Task: estimate the r²SCAN result for the (110) face of MnRuNiAl (F-43m, #216) (8.2 Å thick film).
Answer: E_vac − EF 4.63 eV

Q: What does HSE06 give for a neutral O interstitial in IrPd3 (I4/mmm) (32-atom cell, Ir-rich) (remark: doubtful: it includes the strain energy of another functional's geometry)?
A: The defect formation energy is 1.30 eV.

Task: estimate the DD-r2SCANH result for Li2MgZrSe4 (P2/m, #10).
Answer: calculated energy band gap 1.33 eV

Task: estimate the WC result for Pt6AuIn (P4/mmm, #123).
Answer: electronic density of states near the Fermi level (within about 0.4 eV) 0.872 states/eV per atom

Q: What does v2-sregTM give for FeRu2Ni2Cu (C2, #5) (remark: not the ground state)?
A: The electronic density of states near the Fermi level (within about 0.4 eV) is 1.252 states/eV per atom, the spin polarisation near the Fermi level is 4.43 % and the maximum atom-resolved spin moment is 2.196 μ_B.

Task: estimate the MACE-MPA-0 (machine-learned potential) result for the (010) surface of TiMo11 (Cmmm) (19.9 Å film).
Answer: surface formation energy 2.84 J/m²

Q: What does TM give for a lead-on-indium substitution in AgInTe2 (silver indium ditelluride) (Pna2_1, #33) (site fraction 1/8) (remark: doubtful: it includes the strain energy of another functional's geometry)?
A: The ΔE_sub is 1.02 eV.

Task: estimate the r²SCAN result for neutral oxygen at an interstitial site in RbAgBr3 (I4/m, #87) (30-atom host supercell).
Answer: electronic density of states near the Fermi level (within about 0.4 eV) 0.262 states/eV per atom

Q: What does HSE06 give for a neutral selenium-on-tungsten antisite (site 2 of 3) in TaW3S2Se6 (Pm, #6) (24-atom host supercell)?
A: The electronic density of states near the Fermi level (within about 0.4 eV) is 0.111 states/eV per atom.

Task: estimate the SCAN+rVV10 result for a neutral chromium vacancy defect in Cr4AlTe8 (F-43m, #216) (26-atom host supercell).
Answer: electronic density of states near the Fermi level (within about 0.4 eV) 0.363 states/eV per atom, spin polarisation near the Fermi level 20.25 %, total spin magnetic moment of the cell 17.18 μ_B and maximum atom-resolved spin moment 3.295 μ_B

Task: estimate the LDA result for MoCr8 (I4/mmm, #139).
Answer: calculated energy band gap 0.00 eV

Task: estimate the PBEsol result for Ga4BP5 (R3m, #160).
Answer: orientationally averaged effective hole mass (harmonic average) 0.224 m0, G_VRH 57.98 GPa, polycrystalline Young's modulus (Hill) 144.1 GPa, c11 170.3 GPa and c12 54.91 GPa

Task: estimate the HISS+SOC result for the (100) face of Rb2NiSb2 (Cmcm, #63) (14.7 Å thick film).
Answer: calculated smallest valence-to-conduction band gap at the same k-point 1.254 eV

Q: What does rVV10 give for an arsenic-on-tellurium substitution (site 1 of 3) in ordered GaTe0.375Se0.5S0.125 (P1, #1) (site fraction 1/6) (remark: doubtful)?
A: The ΔE_sub is 0.59 eV.

Q: What does vdW-DF3-opt2 give for the (100) face of Zr4TiIn3 (I4/mmm, #139) (10.8 Å thick film) (remark: doubtful: it includes the strain energy of another functional's geometry)?
A: The surface formation energy is 1.58 J/m².

Task: estimate the PBEsol result for a neutral calcium-on-iridium antisite in CaMg4Ir (Pmma, #51) (24-atom cell, chemical potentials of the pure elements).
Answer: defect formation energy 2.88 eV

Task: estimate the HISS result for a 2D sheet of In3Ga3STe5 (Cm, #8) (1L nanosheet) (remark: doubtful).
Answer: VBM depth below vacuum 5.81 eV

Q: What does LDA give for the (010) face of Pb2CdSeTe2 (Imm2, #44) (9.3 Å thick film)?
A: The calculated energy band gap is 0.36 eV.

Q: What does r2SCAN+D3(BJ)-ATM give for a lanthanum-on-hafnium substitution in HfZr2S4Se2 (P3m1, #156) (site fraction 1/4) (remark: doubtful)?
A: The calculated width of the largest electronic gap close to EF is 0.591 eV.

Q: What does PBEsol give for the (110) face of RhCo3 (P4/mmm, #123) (7.2 Å thick film)?
A: The E_vac − EF is 4.83 eV.

Q: What does r²SCAN give for a cadmium-on-titanium substitution in rhombohedral barium titanium oxide (R3m, #160) (site fraction 1/7)?
A: The ΔE_sub is 9.87 eV.

Q: What does LDA give for a (001) thin film of Rh3Ni4 (approximately 12 Å thick, {100} in cubic notation)?
A: The magnetization M is 0.33 μ_B/atom.

Q: What does r²SCAN give for ordered Cd0.25Hg0.75Se0.75Te0.25 (R3m, #160)?
A: The G_VRH is 13.32 GPa, the polycrystalline Young's modulus (Hill) is 36.51 GPa, the c11 is 68.75 GPa, the c12 is 37.25 GPa, the c13 is 34.34 GPa and the c33 is 74.23 GPa.

Q: What does MS2 give for the (110) face of YTaO4 (yttrium orthotantalate) (I4_1md, #109) (4.9 Å thick film)?
A: The VBM depth below vacuum is 7.72 eV.

Task: estimate the r²SCAN result for the (100) surface of La4CoBi2 (I4/mmm) (5.0 Å film).
Answer: surface formation energy 0.70 J/m²

Q: What does mBEEF give for KIrS2 (R-3m)?
A: The calculated smallest valence-to-conduction band gap at the same k-point is 1.756 eV.

Task: estimate the HISS result for a neutral iron vacancy defect in Fe4Pt5Ni4 (P-1, #2) (26-atom host supercell) (remark: doubtful: the cells may be in different spin or electronic states, so their differences needn't come from the stated change).
Answer: electronic density of states near the Fermi level (within about 0.4 eV) 0.271 states/eV per atom, spin polarisation near the Fermi level -23.64 %, total spin magnetic moment of the cell 34.04 μ_B and maximum atom-resolved spin moment 3.592 μ_B

Q: What does PET-OMat-S (machine-learned potential) give for Pd8Si2P (C2/m, #12)?
A: The incompressibility is 161 GPa.

Q: What does LDA give for the (11-20) surface of Al2PAs (R-3m) (5.4 Å film)?
A: The E_vac − EF is 4.81 eV.

Task: estimate the PBEsol result for Rb2NaP (P6_3/mmc, #194).
Answer: G_VRH 9.38 GPa, polycrystalline Young's modulus (Hill) 23.49 GPa, c11 32.21 GPa, c12 12.14 GPa and c13 9.85 GPa

Task: estimate the r²SCAN result for the (100) face of CaPd2Sn (Pna2_1, #33) (7.5 Å thick film).
Answer: mean distance to the closest neighbouring atom 2.711 Å, extent of the slab's atomic coordinates along the surface normal 6.420 Å and min. internuclear distance 2.597 Å

Task: estimate the MS-PBEl result for ZrRu2Si2 (I4/mmm, #139).
Answer: electronic density of states near the Fermi level (within about 0.4 eV) 0.394 states/eV per atom